formula; space group; system; functional; remark; result
ScTi₃Sb₂P₂; P3m1, trigonal; -; PET-OMat-S (machine-learned potential); without LO-TO splitting; highest Γ-point phonon frequency 392 cm^-1
Al3InAs4; P-43m; -; PBEsol; -; "lowest q = 0 optical phonon frequency ν_opt (minus sign if imaginary) 65.81 cm^-1; ε∞ (isotropic average) 10.56; zero-frequency electronic refractive index (directional average) 3.249; birefringence (ne − no) 0.000"
Mg2Y2LuIn; P-3m1; -0.75% biaxial strain in the (0001) plane; HSE06; -; lowest q = 0 optical phonon frequency ν_opt (minus sign if imaginary) 79.81 cm^-1
Ni2AuCd; P4/mmm; +1% uniaxial strain along [100]; PBEsol; -; lowest q = 0 optical phonon frequency ν_opt (minus sign if imaginary) 80.99 cm^-1